First-principles data

- gas-phase electron-impact dissociative ionization MoBr₂(CO)₂ + e⁻ → Br⁺ + MoBr(CO)₂ + 2e⁻: CCSD(T)//ωB97X-D3(BJ) (remark: not checked against measurements; a ground state's spin is unsure) thermochemical threshold at 0 K 15.09 eV
- CH₃CCH* → CH₂CCH* + H* on the Al-terminated θ-CuAl₂(001) surface: r²SCAN+rVV10//rev-vdW-DF2 (remark: the same calculation in rev-vdW-DF2 missed its lab check) forward barrier E_a,fwd, referenced to the adsorbed reactant 1.35 eV, transition-state energy referenced to the vapor-phase reactant -1.10 eV
- polar orthorhombic (Pca21) Hf0.5Zr0.5O2 with Y on 6.25% of the cation sites, Gd on 6.25% of the cation sites and compensating vacancies on 3.12% of the O sites, stress-free, one quasi-random Hf14Zr14Y2Gd2O62 cell: HSE06 hybrid DFT (remark: not checked against measurements; 4f levels left out) computed energy band gap (counting any defect levels) 5.29 eV
- β-Si₃N₄, Si_N, charge +2, C1 but nearly C3 symmetry: RPBE at r²SCAN's lattice silicon–nitrogen bond distance in the defect center 1.905 Å
- SiOCH model surface of methylated a-SiO₂ (2.8 Si-CH₃/nm², 1.4 OH/nm²), reaction AcOH → OAc* + H* (by O-H scission, opening one of the surface's Si-O bonds; AcOH = acetic acid), 1.45 nm² cell: optB88-vdW//r²SCAN+rVV10 (remark: not checked against measurements; one patch of a glass that a learned potential made; the slab may have a lower form) energy of the adsorbed products relative to the separated reactants 0.02 eV
- the gas-phase dissociation Li(O2CH)⁻ → Li⁻ + O2CH: ωB97M-V//ωB97X-D3(BJ) (remark: not checked against measurements; more diffuse functions might bind the anion more) dissociation energy D_0 4.96 eV
- Al₃Sc [Pm3̄m, cubic], L12 structure, in tension along [111], other stresses relaxed: r2SCAN meta-GGA (remark: not checked against measurements) engineering strain corresponding to the ideal tensile strength 20 %
- amorphous HfO₂ surface with an OH density of 6.7 nm⁻², 3-hexyne adsorbed, 1.19 nm² cell: HSE06-D3(BJ)//r²SCAN+rVV10 (remark: not checked against measurements; one patch of a glass that a learned potential made) molecular adsorption energy (negative if bound) -1.05 eV
- cleavage of the Al–N(CH₃)₂ bond in adsorbed Al(N(CH₃)₂)F₂, yielding AlF₂* + N(CH₃)₂*, on Al/Ir-terminated IrAl(110): rev-vdW-DF2 Al-N separation at the saddle point for the dissociating bond 2.80 Å, rigid-slab imaginary frequency at the first-order saddle point, given as a positive number 187 cm⁻¹, Bader charge on the adsorbate in the transition state (net) -0.18 e, zero-point vibrational energy correction to the forward reaction barrier -0.05 eV
- the gas-phase reaction Ge(OH)4 → Ge(OH)3 + OH: PBE0-D3(BJ) (remark: not checked against measurements) DH_298 (bond dissociation enthalpy) 422.8 kJ/mol, reaction entropy at 298 K and 1 bar 171 J/(mol K)
- interstitial O in amorphous In-Ga-Zn oxide (In:Ga:Zn = 4:2:3): HSE06 (relaxed in HSE06) (remark: a learned potential made the glass; not checked against measurements, and a related check on crystals missed) spread (1σ) of the 0/-2 defect transition level over sites 0.28 eV, spread (1σ) of the 0/-1 defect transition level over sites 0.46 eV, spread (1σ) of the -1/-2 defect transition level over sites 0.25 eV, width (standard deviation) of the distribution over sites of VBM-referenced (0/-2) transition levels 0.26 eV, width (standard deviation) of the distribution over sites of VBM-referenced (0/-1) transition levels 0.42 eV, width (standard deviation) of the distribution over sites of VBM-referenced (-1/-2) transition levels 0.27 eV
- gaseous RhI4, name: rhodium tetraiodide: ωB97X-D3(BJ) shortest Rh–I bond length (central atom to ligand) 2.455 Å, max. central atom-ligand distance d(Rh-I) 2.492 Å, smallest angle subtended at rhodium by two bonded iodine atoms 96 °, maximum bond angle θ(I-Rh-I) 144 °